DFT results

Formula & Space group & Case & Functional & Result \\
\hline
BaAuGe₃ & I4mm, tetragonal & - & DFT-PBEsol & electronic density of states near the Fermi level (within about 0.2 eV) 0.242 states/eV per atom; G_VRH 36.44 GPa; Hill-averaged Young's modulus 93.71 GPa; stiffness matrix element C11 110.0 GPa; stiffness matrix element C12 62.61 GPa; stiffness matrix element C13 49.73 GPa \\
η-Ti₃N₂ & - & 4.5 GPa & DFT-PBEsol & electronic density of states near the Fermi level (within about 0.2 eV) 0.512 states/eV per atom \\